DFT results

Within r2SCAN meta-GGA, Co₃Zn(11-20) surface (R-3m) (5.0-Å-thick slab) is found to have a workfunction of 4.41 eV.
Within DFT (PBEsol), the (100) surface of RuRh8 (I4/mmm) (8.0 Å film) is found to have a workfunction of 4.58 eV.
The (11-20) surface of MgPbSnSe3 (P3m1) (4.1 Å film) was studied in r2SCAN meta-GGA, where its CBM depth below vacuum equals 3.01 eV.
Within r2SCAN meta-GGA, an In-for-Cr substitution (InCr) in NbCrN (P4/nmm) (substitution level 1/8) is found to have an a-axis lattice constant of 3.031 Å, a c-axis length of 7.468 Å, an average nearest-neighbor distance at the doped site of 2.360 Å and a relative change in volume per atom of 3.017 %.
InGa₂Sn(100) surface (P4/nmm) (7.4-Å-thick slab) was studied in TM (remark: doubtful: it includes the strain energy of another functional's geometry), where its surface formation energy equals 0.53 J/m^2.
The (100) surface of NaCd2InS4 (I-42m) (9.0 Å film) was studied in HSE06 hybrid DFT, where its calculated energy band gap equals 2.36 eV.
Within r2SCAN+D3(BJ), an In-for-Ta substitution (InTa) (site 1 of 2) in 4Hb-TaSe₂ (P6₃/mmc) (substitution level 1/16) is found to have an a-axis lattice constant of 3.497 Å, a c-axis length of 25.14 Å, a ⟨d⟩ from the doped site to its 6 NNs of 2.667 Å and a relative change in volume per atom of 1.456 %.
Within r2SCAN+SOC, SrCa2Au (P4mm) is found to have a calculated energy band gap of 0.00 eV.
Within r2SCAN+rVV10, a freestanding sheet of PtTeCl₂ (P-1) (layer count 4) is found to have an average nearest-neighbour interatomic distance of 2.459 Å, a thickness d from the bottommost to the topmost atom of 28.60 Å and an average interlayer distance d of 7.389 Å.
Within DFT-LDA, a neutral P antisite on the I site (PI) in Ba₂PI (R-3m) (simulation box of 28 atoms) is found to have a net μ_spin per cell of 2 μ_B and a maximum site-projected spin moment of 1.052 μ_B.
Within EV93, ZrTiO₄(100) surface (P-42₁m) (9.4-Å-thick slab) is found to have a CBM depth below vacuum of 3.83 eV.
Within DFT (PBEsol), ScAgSe₂(001) surface (P2₁2₁2₁) (13.1-Å-thick slab) is found to have an ionization potential of 5.74 eV.